Computed values

Within DFT (r2SCAN), CaCs₂Si₄ [Cmcm] is found to have a crystallographic density D_x of 2.61 g/cc, an energy relative to the most stable decomposition products of 140 meV per atom and an atomisation energy per atom of 3.30 eV per atom.

La₂PbCs₂S₅ [R3m] was studied in r²SCAN+rVV10, where its crystallographic density D_x equals 4.84 g/cc, its energy relative to the most stable decomposition products equals 9 meV per atom and its atomisation energy per atom equals 4.73 eV per atom.

Within r²SCAN+U, Co₂O₅As [C2/c] is found to have a crystallographic density D_x of 4.87 g/cc and an energy relative to the most stable decomposition products of 56 meV per atom.

LuNbO4 [P2/c] was studied in DFT-PBE, where its crystallographic density D_x equals 7.57 g/cc, its energy relative to the most stable decomposition products equals 7 meV per atom and its atomisation energy per atom equals 7.05 eV per atom.

CrNa₂As [Cmcm] was studied in DFT (r2SCAN), where its crystallographic density D_x equals 3.15 g/cc and its atomisation energy per atom equals 2.42 eV per atom.

Within DFT (r2SCAN), Cr3Si-type PbZr₃ is found to have a crystallographic density D_x of 8.70 g/cc, an energy relative to the most stable decomposition products of 10 meV per atom, an atomisation energy per atom of 5.21 eV per atom and a density of states at the Fermi level of 0.96 per eV per atom.

Cu2S [P4212] was studied in DFT (r2SCAN), where its crystallographic density D_x equals 5.13 g/cc, its atomisation energy per atom equals 3.77 eV per atom and its density of states at the Fermi level equals 0.023 per eV per atom. Experimentally, Cu2S (phase not stated) has a cohesive energy of 3.55 eV per atom (heats of formation). Experimentally, Cu2S (α, orthorhombic) has a density of 5.8 g/cm³.

Within DFT (r2SCAN), Sr3TeS2 [P-3m1] is found to have a crystallographic density D_x of 4.10 g/cc, an energy relative to the most stable decomposition products of 38 meV per atom and an atomisation energy per atom of 4.55 eV per atom.

NaMnPO4·3H2O [P3] was studied in r²SCAN+U+rVV10, where its crystallographic density D_x equals 2.83 g/cc and its energy relative to the most stable decomposition products equals 32 meV per atom.

FeLiTe₂ [I4̄2d] was studied in DFT (r2SCAN), where its crystallographic density D_x equals 4.48 g/cc, its energy relative to the most stable decomposition products equals 58 meV per atom and its atomisation energy per atom equals 3.15 eV per atom.

Within DFT (r2SCAN), NiSeS [P213] is found to have a crystallographic density D_x of 5.59 g/cc, an energy relative to the most stable decomposition products of 18 meV per atom and an atomisation energy per atom of 3.74 eV per atom.

CoLa₃O [P3̄m1] was studied in DFT (r2SCAN), where its crystallographic density D_x equals 6.23 g/cc, its atomisation energy per atom equals 5.02 eV per atom and its density of states at the Fermi level equals 0.536 per eV per atom.

VScC₂ [R3̄m] was studied in DFT (r2SCAN), where its crystallographic density D_x equals 4.77 g/cc, its atomisation energy per atom equals 6.55 eV per atom and its density of states at the Fermi level equals 0.18 per eV per atom.

Cs2RhS2 [Ibam] was studied in r²SCAN+rVV10, where its crystallographic density D_x equals 4.66 g/cc, its atomisation energy per atom equals 3.55 eV per atom and its density of states at the Fermi level equals 0.273 per eV per atom.

(C4H8O2)(Br2) [C2/m] was studied in DFT (r2SCAN), where its crystallographic density D_x equals 2.23 g/cc, its energy relative to the most stable decomposition products equals 251 meV per atom and its atomisation energy per atom equals 3.89 eV per atom.

Within DFT (r2SCAN), NiLa₃Sb₆ [C2/m] is found to have a crystallographic density D_x of 6.96 g/cc, an energy relative to the most stable decomposition products of 43 meV per atom, an atomisation energy per atom of 4.11 eV per atom and a density of states at the Fermi level of 0.47 per eV per atom.

MgNa₅SiAs [Pmmn] was studied in DFT-PBE, where its crystallographic density D_x equals 2.03 g/cc, its energy relative to the most stable decomposition products equals 21 meV per atom, its atomisation energy per atom equals 2.03 eV per atom and its density of states at the Fermi level equals 0.00 per eV per atom.

Within r²SCAN+rVV10, BiLuO₂Cl₂ [R3m] is found to have a crystallographic density D_x of 6.84 g/cc, an energy relative to the most stable decomposition products of 102 meV per atom and an atomisation energy per atom of 4.92 eV per atom.

Within DFT (r2SCAN), LiZrPtGa [F-43m] is found to have a crystallographic density D_x of 9.60 g/cc and an atomisation energy per atom of 4.87 eV per atom.

PtCs [P6₃/mmc] was studied in r²SCAN+rVV10, where its crystallographic density D_x equals 7.64 g/cc, its energy relative to the most stable decomposition products equals 142 meV per atom, its atomisation energy per atom equals 3.48 eV per atom and its density of states at the Fermi level equals 0.48 per eV per atom.

cubic LuKRb₂F₆ was studied in DFT (r2SCAN), where its crystallographic density D_x equals 4.20 g/cc, its energy relative to the most stable decomposition products equals 25 meV per atom and its atomisation energy per atom equals 4.73 eV per atom.

Within r²SCAN+U, Cr₃AlO₆ [P2] is found to have a crystallographic density D_x of 4.92 g/cc and an energy relative to the most stable decomposition products of 13 meV per atom.

alpha-quartz SiO2 [P3121] was studied in DFT-PBE, where its crystallographic density D_x equals 2.49 g/cc, its energy relative to the most stable decomposition products equals 10 meV per atom and its atomisation energy per atom equals 6.38 eV per atom. Experimentally, SiO2 (P3121) has a density of 2.651 g/cm³ (low quartz (trigonal)) and a cohesive energy of 1851 kJ/mol (quartz, 0 K).

T′-phase praseodymium cuprate was studied in DFT-PBE, where its crystallographic density D_x equals 6.77 g/cc, its energy relative to the most stable decomposition products equals 0 meV per atom and its density of states at the Fermi level equals 0.11 per eV per atom.

Within DFT-PBE, cesium titanium trichloride [P6̄m2] is found to have a crystallographic density D_x of 3.30 g/cc, an energy relative to the most stable decomposition products of 17 meV per atom and an atomisation energy per atom of 3.81 eV per atom.

Within r²SCAN+rVV10, SnGeTe2 [R3m] is found to have a crystallographic density D_x of 6.27 g/cc and an atomisation energy per atom of 3.28 eV per atom.

Within DFT (r2SCAN), OsSbTe [P2₁/c] is found to have a crystallographic density D_x of 10.76 g/cc and an atomisation energy per atom of 4.45 eV per atom. In experiments on it, the density is 10.96 g/cm³ (arsenopyrite type, 298 K, X-ray density).

CdMn3O4 [Pm-3m] was studied in r²SCAN+U, where its crystallographic density D_x equals 6.12 g/cc and its energy relative to the most stable decomposition products equals 39 meV per atom.

TlMoF6 [C2/m] was studied in DFT (r2SCAN), where its crystallographic density D_x equals 5.18 g/cc, its energy relative to the most stable decomposition products equals -43 meV per atom and its atomisation energy per atom equals 4.21 eV per atom.

barium nitridoborate [C2/m] was studied in DFT-PBE, where its crystallographic density D_x equals 4.39 g/cc, its energy relative to the most stable decomposition products equals 57 meV per atom and its atomisation energy per atom equals 5.34 eV per atom.

Within rev-vdW-DF2, BrCl₃O [P2₁/m] is found to have a crystallographic density D_x of 2.53 g/cc.

Within r²SCAN+rVV10, Cs2S [P42/mnm] is found to have a crystallographic density D_x of 3.10 g/cc, an energy relative to the most stable decomposition products of 162 meV per atom and an atomisation energy per atom of 2.66 eV per atom. When Cs2S (Pnma) is measured, the density is 4.19 g/cm³ (direct density measurement) and the cohesive energy is 188.6 kcal/mol (experimental atomization energy per formula unit).